formula	system	method	remark	stable charge state for E_F from E_V to E_C in Si0.25Ge0.75 [e]
an O vacancy near the interface of SiO2 on relaxed Si0.25Ge0.75(001)	3.1 Å into the amorphous SiO2 from interface 1, at a site bonded to 2 Si	TASK	one site in one model; shallow levels aren't counted	0.00